First-principles data

1. MgO in Fm-3m, Cl on O's site, in the growth that favours it most: r2SCAN with HSE06 band edges (remark: further charges may be stable) formation energy in the +1 charge state with the Fermi level at the valence band maximum -1.49 eV, formation energy in the 0 charge state with the Fermi level at the valence band maximum 5.00 eV
2. scandium oxide (Sc2O3) in Ia-3, interstitial platinum (Pt_i) diffusion, bixbyite, net charge 0: hybrid DFT (HSE06) three-dimensional migration energy 1.13 eV